Computed values

Task: estimate the r2SCAN meta-GGA result for Np2H4S (space group R-3m).
Answer: density of states effective mass for electrons 1.0 mₑ, effective density of states in the conduction band at room temperature 2.5e+19 cm⁻³, energy offset of the next same-spin conduction band 0.73 eV, hole effective mass 15 mₑ, m*_DOS,h 16 mₑ and 300 K effective density of valence-band states NV 1.6e+21 cm⁻³

Q: What does r2SCAN meta-GGA give for N2OTi2 (space group P1)?
A: The density of states effective mass for electrons is 0.94 mₑ, the effective density of states in the conduction band at room temperature is 2.3e+19 cm⁻³, the energy offset of the second conduction band from the first is 0.60 eV, the hole effective mass is 1.4 mₑ, the m*_DOS,h is 2.3 mₑ and the 300 K effective density of valence-band states NV is 8.6e+19 cm⁻³.